DFT results

r²SCAN gives LaPtAs in I41md (remark: doubtful) a lowest optical-branch frequency at the BZ center (negative for an imaginary mode) of 37.08 cm^-1.

GGA-PBEsol predicts that monoclinic Al2CoNi3 in P2/m, monoclinic has a lowest optical-branch frequency at the BZ center (negative for an imaginary mode) of 103.8 cm^-1.

SG4 gives tetragonal AlAuS2 in I4/mcm, tetragonal a lowest optical-branch frequency at the BZ center (negative for an imaginary mode) of -222.0 cm^-1.

HSE predicts that tetragonal Ag2GeHgS4 in I-42m, tetragonal (-3% biaxial strain in the (001) plane) has a lowest optical-branch frequency at the BZ center (negative for an imaginary mode) of 28.96 cm^-1.

HSE gives L12 TiPd3 in Pm-3m (-1.5% uniaxial strain along [111]) a lowest optical-branch frequency at the BZ center (negative for an imaginary mode) of 125.6 cm^-1.

GGA-PBEsol predicts that NiCu2Zn in Fm-3m has a lowest optical-branch frequency at the BZ center (negative for an imaginary mode) of 179.7 cm^-1.

PET-OMat-S (machine-learned potential) gives trigonal ClCoO6Sr in P312, trigonal a lowest optical-branch frequency at the BZ center (negative for an imaginary mode) of 108.0 cm^-1.

HSE gives M-yttrium tantalate a lowest optical-branch frequency at the BZ center (negative for an imaginary mode) of 116.8 cm^-1.